First-principles data

- AlB7N8 (Cmm2), -1.5% uniaxial strain along [100]: GFN1-xTB (tight binding) (remark: doubtful) electron effective mass 1.19 electron masses
- rhombohedral AlGa2In2P5 (No. 160), -1.2% biaxial strain parallel to (0001): r2SCAN+rVV10 electron effective mass 0.13 electron masses
- tetragonal Pt3Ni3Zr4Hf2Ge6 (No. 115), [100], [001] shear strain component = +0.75%: GGA-PBEsol electron effective mass 0.60 electron masses
- Ga4TeSe2S (P3m1): PBEsol+D3 electron effective mass 0.10 electron masses
- rhombohedral InAl2GaO6 (No. 146), [1-100], [0001] shear strain component = +2.25%: GGA-PBEsol (remark: doubtful: the differences between the cells may be largely numerical noise or rounding) electron effective mass 0.29 electron masses
- rhombohedral Sn2CdMgO6 (No. 146), +1% biaxial strain parallel to (0001): GGA-PBE electron effective mass 0.21 electron masses
- trigonal Bi2SnSb2Te7 (No. 156): GLLB-SC electron effective mass 0.13 electron masses
- trigonal Mo2SeTe3 (No. 156), +1.5% biaxial (0001) strain at constant perpendicular cell length: DFT-LDA electron effective mass 0.80 electron masses
- orthorhombic HInO2 (No. 31), +1.5% uniaxial strain parallel to [001]: GGA-PBEsol electron effective mass 0.23 electron masses
- hexagonal ScAuO2 (No. 194), +1.5% biaxial strain parallel to (0001): revPBE electron effective mass 0.62 electron masses
- α-alane (AlH3), -2.4% biaxial (0001) strain at constant perpendicular cell length: DFT-LDA electron effective mass 0.32 electron masses
- tetragonal NbGaPb2O6 (No. 123), -0.5% biaxial strain parallel to (100): GGA-PBE (remark: doubtful) electron effective mass 0.41 electron masses
- orthorhombic Cd4SeTe3 (No. 25): WC electron effective mass 0.04 electron masses
- trigonal Zn2SeTe (No. 156): GLLB-SC electron effective mass 0.11 electron masses
- rhombohedral ScInZn3O6 (No. 160), lattice parameters set to Zn3InGaO6 values: GGA-PBEsol electron effective mass 0.26 electron masses
- CdSnTe2, sheet: GGA-PBE electron effective mass 0.32 electron masses